First-principles data

Calculations on NiPd<sub>2</sub>PtSi<sub>2</sub>Ge<sub>2</sub> in Pm, #6 with LAK (remark: doubtful: it includes the strain energy of another functional's geometry) yield an alloy formation enthalpy from the Pm parent compounds PtPd<sub>2</sub>NiGe<sub>4</sub> and PtPd<sub>2</sub>NiSi<sub>4</sub> of 10.52 meV per atom.